silver copper selenide (AgCuSe) [P63/mmc, no. 194], on the lattice of NaCuSe by LDA → electronic density of states near the Fermi level (within about 0.2 eV) 0.083 states/eV per atom